Simulation summary

ZnF<sub>2</sub>(110), top Zn atom (originally bonded to 5 F) carrying 2 Br (the surface has 2 F fewer), 1.65 nm^2 surface supercell | r2SCAN+rVV10 | Bader charge of the Zn atom 1.38 e | total Bader charge of the ligands -0.99 e | outward displacement of the Zn atom 0.11 Å | length of the Zn atom's shortest bond to the surface 1.99 Å | number of the Zn atom's remaining bonds to the surface 4
amorphous Al2O3 with 7.2 OH per nm², inhibitor layer of 1,2,4-triazole (bound by triazole + OH* → C2H2N3* + H2O), 1.11 nm² cell, 0.9 molecules per nm² | r2SCAN+rVV10 (remark: one patch of a glass that a learned potential made; sensitive to the site; some protons have moved; the slab has a lower form) | fraction of the surface covered by the molecules' van der Waals spheres 0.17 | diameter of the widest opening 9.0 Å | mean height of the molecules' top atoms above the surface 2.3 Å
amorphous In-Ga oxide (In:Ga = 3:1), O atom (bonded to 2 In and 1 Ga; 3.79 Å from the defect) at interstitial H (charge +1; as a hydroxyl; nearest metals Ga at 2.4 Å, In at 2.5 Å, Ga at 2.5 Å, In at 2.5 Å and In at 2.6 Å) | LAK on r2SCAN geometries (remark: such values missed their lab check; a learned potential made the glass; the structure isn't a minimum in HSE06) | quadrupole coupling C_Q of ¹⁷O 5.19 MHz
amorphous oxide with a metal composition of In:Ga:Zn = 2:1:2, O atom (bonded to 1 In and 2 Ga; 3.79 Å from the defect) at interstitial H (charge -1; as H on metal; nearest metals Zn at 1.7 Å, Zn at 1.7 Å, In at 2.7 Å, In at 3.2 Å and Zn at 3.4 Å) | LAK on r2SCAN geometries (remark: such values missed their lab check; a learned potential made the glass; usually not the lowest form at this charge) | quadrupole coupling C_Q of ¹⁷O 4.81 MHz